DFT results

With HSE, we obtain for neutral antisite Nb on the Cr sublattice in Cr2NbBa3O9 [No. 164] (cell size N_atoms = 30) a total spin magnetic moment of the cell of 3 μB and a highest spin magnetic moment among all atomic sites of 2.538 μB.
Calculations on substitutional Sc on the Ho site in Bi2HoO4Cl [No. 123] (1 of 4 replaced) with GGA-PBEsol yield a total spin magnetic moment of the cell of 12 μB and a highest spin magnetic moment among all atomic sites of 3.877 μB.
With mTASK, we obtain for neutral antisite Mg on the vanadium sublattice in VMg2O3 [No. 12] (cell size N_atoms = 48) (remark: doubtful: the run may have ended in a false, metastable or unconverged electronic or spin state) a total spin magnetic moment of the cell of 1 μB.
With GGA-PBEsol, we obtain for a neutral Pd vacancy in a sheet of PdCl2 (36-atom cell) a total spin magnetic moment of the cell of 2 μB and a highest spin magnetic moment among all atomic sites of 0.394 μB.